Calculated properties

Crystal & Case & Method & Remark & C_Q(¹⁷O) [MHz] \\
\hline
amorphous InGaZnO$_{4}$ & O atom (bonded to 2 In and 1 Ga; 3.19 Å from the defect) at an O vacancy holding one H (charge -1; as H on metal; the missing O was bonded to 1 In, 2 Ga and 1 Zn; nearest metals Ga at 1.8 Å, Ga at 2.1 Å, In at 2.3 Å, Zn at 2.4 Å and In at 3.7 Å) & HSE06 on r2SCAN geometries & such values missed their lab check; a learned potential made the glass; metals trap two of the electrons, and in HSE06 such forms are almost never as stable as charge +1 & 4.71 \\